{"formula": "InGaZnO4 (amorphous)", "case": "H atom (neighbours Ga at 1.58 Å (which has 3 O); nearest O at 2.75 and 2.78 Å) at an O vacancy holding one H (charge +1; as H on metal; the missing O was bonded to 1 In and 3 Ga; nearest metals Ga at 2.0 Å, Ga at 2.3 Å, Ga at 2.4 Å, In at 2.5 Å and Ga at 3.7 Å)", "xc": "HSE06 on r2SCAN geometries", "remark": "such values missed their lab check, which had only other elements; a learned potential made the glass", "C_Q(²H) [MHz]": 0.076, "quadrupole asymmetry parameter η": 0.07}
{"formula": "Si dangling bond (backed by two Ge and one Si) with added SH near the interface of HfO2/SiO2 on Si0.75Ge0.25(001) strained to Si", "case": "0.6 Å deep in Si0.75Ge0.25 from interface 4, the bottom (001) face of Si0.75Ge0.25 in contact with SiO2", "xc": "HSE06", "remark": "one site in one model; shallow levels aren't counted; a lower structure may be missing", "thermodynamically stable charge state for all Fermi levels in the Si0.75Ge0.25 gap [e]": 0.00}